Computed values

Compound, Symmetry, Case, Theory, Remark, Pairwise interaction energy ΔE_int (positive = repulsive) [eV]
trigonal Ta4CrMo5C4N6, P3m1, long dopant–dopant distance, OFR2, doubtful: it includes the strain energy of another functional's geometry, 0.201